Computed values

## Sn at the Σ3 (111)[1-10] symmetric tilt grain boundary (coherent twin) in fcc Ir, substituting for Ir, 5.21 solute atoms per nm²
DFT (r2SCAN) results
shortest Sn-Ir distance: 2.72 Å
Bader charge of the Sn solute: 1.17 e
expansion normal to the boundary, relative to the clean one: 0.14 Å